MoZr₄ (C2/m)
functional: DFT-r2SCAN
spectral bandwidth of optical hyperbolicity: 0.00 eV
metric chroma (C*): 4
L* colour parameter: 80
color coordinate a*: 2
CIELAB b*: 4
smallest eigenvalue of the plasma frequency tensor: 3.41 eV